OH-terminated α-cristobalite SiO2(101) with 4.9 single Si-OH groups per nm², band of the bend of OH bonded to Si (mixed with the Si-O stretch of OH bonded to Si; motion of the slab's own bonds; the lower in wavenumber of 2 such; one mode per cell) at the reacting site before the step In-O-H* + HfCl4 → In-O-HfCl3* + HCl (earlier: InMe3 binds at O-H and loses Me as CH4, then H2O replaces the grafted group's Me with OH, releasing CH4 (twice)), 1.6 nm² supercell
functional: PBEsol
remark: such values missed their lab check in r2SCAN+rVV10
harmonic vibrational frequency: 874 1/cm